Simulation summary

* BiSb3Te3 (R3m): r2SCAN+rVV10 magnetization M 0.00 μB/atom
* CrAs (chromium arsenide) (P6$_3$/mmc, #194): DFT (r2SCAN) magnetization M 0.00 μB/atom [expt.: CrAs (zincblende, F-43m): saturation moment per atom = 1.5 μB (film, 300 K, epitaxial on GaAs(001), field in plane, SQUID magnetometry)]
* ilmenite sodium antimonate (R$\bar{3}$, #148): r2SCANh magnetization M 0.00 μB/atom
* NSbSr$_3$ (P6$_3$/mmc, #194): r2SCAN+rVV10 magnetization M 0.00 μB/atom
* 1T-tantalum diselenide: r2SCAN+rVV10 magnetization M 0.00 μB/atom
* SiTe$_2$ (silicon ditelluride) (Ibam, #72): r2SCAN+rVV10 magnetization M 0.00 μB/atom
* Al$_3$NbO$_{14}$Si$_2$Sr$_3$ (P321, #150): hybrid DFT (HSE06) magnetization M 0.00 μB/atom
* HgMg$_2$S$_3$ (Cmc2$_1$, #36): DFT (r2SCAN) magnetization M 0.00 μB/atom
* AgMg2GaTe4 (I-4): hybrid DFT (HSE06) magnetization M 0.00 μB/atom
* CeCu4Ga4Al4 (I4/mmm): DFT (r2SCAN) (remark: the magnetic order is undecided) magnetization M 0.00 μB/atom
* HoRuSi$_2$ (P2$_1$/m, #11): DFT (r2SCAN) (remark: 4f moments left out) magnetization M 0.00 μB/atom
* orthorhombic O$_5$TiY$_2$: DFT (r2SCAN) magnetization M 0.00 μB/atom
* PrGaO$_3$ (praseodymium gallate) (Pnma, #62): r2SCANh (remark: 4f moments left out) magnetization M 0.00 μB/atom
* Sb$_5$Se$_8$ (F$\bar{4}$3m, #216): r2SCAN+rVV10 magnetization M 0.00 μB/atom
* Y3CoO6 (Cmc21): r2SCAN+U magnetization M 0.40 μB/atom
* O$_3$SnZr (R3m, #160): DFT (r2SCAN) magnetization M 0.00 μB/atom
* Cu$_4$KSe$_3$ (P4/mmm, #123): DFT (PBEsol) magnetization M 0.00 μB/atom
* GaAlSb2 (P-4m2): HSEsol magnetization M 0.00 μB/atom
* InNaSe$_2$ (I$\bar{4}$2d, #122): DFT (r2SCAN) magnetization M 0.00 μB/atom
* Sn$_2$Te$_3$ (R$\bar{3}$m, #166): HSE06+D3 magnetization M 0.00 μB/atom
* Al$_6$Ge$_5$ (R$\bar{3}$c, #167): DFT (r2SCAN) magnetization M 0.00 μB/atom
* Cu$_2$Se$_3$SiTeZn (P1, #1): r2SCAN+rVV10 magnetization M 0.00 μB/atom
* alpha-tungsten(VI) oxide (P4/nmm, #129): r2SCANh magnetization M 0.00 μB/atom
* BGa$_3$N$_4$ (Cm, #8): DFT (r2SCAN) magnetization M 0.00 μB/atom